Simulation summary

rev-vdW-DF2 gives the band of the Si-C stretch of CH3 bonded to Si (mixed with the motion of the slab's own bonds; 4 modes per cell) on amorphous SiO2 with 4.1 Si-CH3 per nm² (1.5 nm² cell) (remark: not checked against measurements; one small patch, and a learned potential made the glass; less sure, as it couples to atoms that were held) a per-cell infrared absorption intensity for light polarized normal to the surface of 89 km/mol. r²SCAN predicts that an O atom (bonded to 1 In, 1 Ga and 2 Zn; 3.37 Å from the defect) at an O vacancy (charge 0; the missing O was bonded to 1 In, 1 Ga and 2 Zn; nearest metals Zn at 1.7 Å, Ga at 1.8 Å, Zn at 2.3 Å, In at 2.4 Å and Zn at 2.9 Å) in amorphous phase of InGaZnO4 (3 K/ps quench) (remark: such values missed their lab check; a learned potential made the glass) has a C_Q(¹⁷O) of 1.82 MHz and a quadrupolar asymmetry of 0.32.